Calculations on Ti9Zn3C2N (P-3m1) with DFT (LDA) (remark: doubtful: it includes the strain energy of another functional's geometry) yield an energy of mixing from Ti3ZnN and Ti3ZnC in the Pm-3m structure of -2.104 meV/atom.

With DFT (r2SCAN), we obtain for the (11-20) facet of Ni2MoSi3 (R3m, #160) (3.7 Å thin film) a mean distance to the nearest neighbour of 2.258 Å, a distance between the film's outermost nuclei of 2.402 Å and a shortest distance between two atoms of 2.207 Å.